formula & space group & system & functional & remark & result \\
\hline
trigonal In$_4$Ga$_4$P$_3$As$_5$ & P3m1, #156 & $\mathrm{Si_{Ga}}$ defect (site 3 of 4), 1 in 12 & r²SCAN+SOC & doubtful & energy of substitution 1.6 eV \\
hexagonal PdPtGe & P6$_3$mc, #186 & neutral $\mathrm{Pt_{i}}$ defect, 36-atom cell & DFT-PBEsol & - & electronic density of states near the Fermi level (within about 0.4 eV) 0.370 states/eV per atom \\
tetragonal Ag$_2$HgGeSe$_4$ (100) & I-42m, #121 & 8.8 Å film & DFT-r2SCAN & - & surface formation energy 0.4 J/m² \\
orthorhombic SeO$_2$ & P2$_1$2$_1$2$_1$, #19 & - & r²SCAN+D3(BJ) & - & theoretical maximum gap around the Fermi energy 3.829 eV; theoretical E$_{LUMO}$ − E$_{HOMO}$ 3.829 eV \\
monoclinic GaTaO$_4$ (110) & C2/m, #12 & 7.2 Å film & HSE12s & - & conduction band minimum below the vacuum level 2.8 eV \\
hexagonal Sc$_3$Zr (11-20) & P-6m2, #187 & 6.5 Å film & DFT-r2SCAN & - & surface formation energy 1.4 J/m² \\
Cd2GeTe4 & I-42m & - & DFT-PBEsol & - & hole conductivity effective mass (directional harmonic mean) 0.214 m0 \\
Zr2TiAl & Fm-3m & Sc substituting for Zr, 1 in 16 & DFT-r2SCAN & - & electronic density of states near the Fermi level (within about 0.4 eV) 0.716 states/eV per atom; spin polarization near E$_F$ -15.73 %; total magnetic moment per cell 21.93 μ_B; largest local spin magnetic moment μ$_{spin}$ 1.790 μ_B \\
triclinic Rb$_2$Cu$_2$ZrS$_4$ & P-1, #2 & $\mathrm{Sr_{Rb}}$ defect, 1 in 6 & DFT-HSE06 & doubtful: it includes the strain energy of another functional's geometry & energy of substitution -0.6 eV \\
ScPt2Zn & I4/mmm & neutral Zn vacancy, 32-atom cell & DFT-r2SCAN & - & electronic density of states near the Fermi level (within about 0.4 eV) 0.301 states/eV per atom \\
W2Ru2Cu3Ni & Fmmm & - & DFT-HSE06 & - & bulk modulus K 246 GPa \\
tetragonal AgCuInGaSe$_4$ & I-4, #82 & $\mathrm{Cd_{Cu}}$ defect, 1 in 4 & DFT-r2SCAN & - & energy of substitution 0.2 eV \\
CoNi2Cu3Al6 & Cmmm & Cd substituting for Al (8-fold site), 8.33% Cd & DFT-PBEsol & - & electronic density of states near the Fermi level (within about 0.4 eV) 0.340 states/eV per atom; spin polarization near E$_F$ -0.85 %; total magnetic moment per cell 0.211 μ_B; largest local spin magnetic moment μ$_{spin}$ 0.115 μ_B \\
cubic PdCuZnAl & F-43m, #216 & - & rev-vdW-DF2 & - & electronic density of states near the Fermi level (within about 0.2 eV) 0.276 states/eV per atom; average Fermi velocity 11.63 10⁵ m/s \\
monoclinic BaFeNiP$_2$ & C2, #5 & neutral $\mathrm{Vac_{Ni}}$ defect, 30-atom cell, from the pure elements & PET-OMat-S (machine-learned potential) & - & energy of formation 1.6 eV \\
tetragonal CsKNa$_2$Se$_2$ & P4mm, #99 & - & vdW-DF3-opt2 & - & cell volume per atom 31 Å3/atom \\
tetragonal LaSb (110) & P4/mmm, #123 & 11.7 Å film & DFT-HSE06 & doubtful: it includes the strain energy of another functional's geometry & surface formation energy 0.7 J/m² \\
Ge13Si & R3 & neutral Ge vacancy (site 2 of 5), 42-atom cell, Si-rich & DFT-r2SCAN & doubtful & energy of formation 2.9 eV \\
tetragonal Ti$_2$MnFePt$_2$Al$_2$ & P-4m2, #115 & $\mathrm{Ag_{Fe}}$ defect, 1 in 4 & PET-OMat-S (machine-learned potential) & - & energy of substitution 1.0 eV \\
triclinic Cd$_2$SnGeP$_3$As & P1, #1 & - & GAM & - & cell volume per atom 26 Å3/atom \\
cubic PbTe$_2$ (001) & Pa-3, #205 & 3.8 Å film & r²SCAN+rVV10 & - & theoretical energy gap 0.0 eV \\
monoclinic PdNi$_2$Sn$_4$ (001) & C2/m, #12 & 10.1 Å film & DFT-HSE06 & - & work function Φ 4.3 eV \\
Pd6AuZn2 & Fmmm & (001) surface, 12.0 Å film & HSEsol & doubtful: it includes the strain energy of another functional's geometry & surface formation energy 1.7 J/m² \\
hexagonal Sc$_4$C$_2$SSe & P-6m2, #187 & $\mathrm{P_{C}}$ defect, 1 in 8 & DFT-PBEsol & - & electronic density of states near the Fermi level (within about 0.4 eV) 0.172 states/eV per atom \\